We ran DFT (r2SCAN) on LaSe6Y5 [C2/m] and found that its interband ε2 (0.5 eV) is 13, its interband ε2 (0.75 eV) is 4.4, its interband ε2 (1 eV) is 2.9, its interband ε2 (1.25 eV) is 2.3, its interband ε2 (1.5 eV) is 2.1 and its interband ε2 (2 eV) is 2.3.

We ran DFT (r2SCAN) on Ba2InIr2Sn3 [Cm] and found that its interband ε2 (0.5 eV) is 38, its interband ε2 (0.75 eV) is 27, its interband ε2 (1 eV) is 21, its interband ε2 (1.25 eV) is 19, its interband ε2 (1.5 eV) is 17 and its interband ε2 (2 eV) is 12.